Computed values

| Crystal | Symmetry | System | Method | Remark | Result | measured |
|---|---|---|---|---|---|---|
| BaCaY4O8 | F-43m, #216 | - | DFT-PBEsol | - | enthalpy of formation -3.39 eV per atom | - |
| TaTiCo2 | P2_1/m, #11 | - | MACE-MPA-0 (machine-learned potential) | - | cell volume per atom 13.8 A^3/atom | - |
| Pb4SiC3 | P-6m2 | - | rev-vdW-DF2 | - | cell volume per atom 22.8 A^3/atom | - |
| Sr4In3AuN4 | I4mm, #107 | +1.5% biaxial strain in the (001) plane | MACE-MPA-0 (machine-learned potential) | - | cell volume per atom 21.1 A^3/atom | - |
| rhenium trioxide | P6/mmm, #191 | - | DFT-HSE06 | without LO-TO splitting | highest optical phonon frequency at Γ 910 cm^-1 | - |
| PbSnS3 | Cmcm, #63 | - | DFT-HSE06 | - | theoretical energy gap 1.63 eV | PbSnS3 (orthorhombic, Pnma): band gap = 1.05 eV |
| Mo4CuPt2Ni | Amm2 | - | DFT-r2SCAN | - | N(E) within ~0.2 eV of E_F 0.966 states/eV per atom | - |
| Cs3KRb2Se6 | Imm2, #44 | - | DFT-r2SCAN | - | theoretical minimum direct band gap 1.787 eV | - |
| CrRu2Rh6 | C2/m, #12 | - | DFT-r2SCAN | - | d_min(Rh–first shell) 2.583 Å; longest Rh–neighbour distance in the first coordination sphere 2.849 Å | - |
| BaHfSn2O6 | P4mm, #99 | - | PBEsol+U | doubtful | harmonic mean of the directional hole effective masses 1.742 m_0 | - |
| Fe5Co6Ga | Cmmm, #65 | - | MACE-MPA-0 (machine-learned potential) | - | cell volume per atom 11.7 A^3/atom | - |
| Mo2VReTe8 | Imm2, #44 | -2% biaxial strain in the (010) plane | evGW@r2SCAN | - | theoretical minimum direct band gap 1.289 eV | - |